DFT results

compound  symmetry  theory  result
P1 Rh1 Se1  Pbca  r²SCAN shifted to the HSE06 gap  n_∞ 3.93; ε_inf 15.5; refractive index at a wavelength of 589 nm 5.32; optical anisotropy Δn in the long-wavelength limit 0.035; optical birefringence at 589 nm 0.300; threshold energy for direct absorption of 1 per micrometer 1.92 eV
F4 Ti1  P-1  r²SCAN+rVV10  Bader partial charge averaged over Ti sites 2.50 e; Bader partial charge averaged over F sites -0.62 e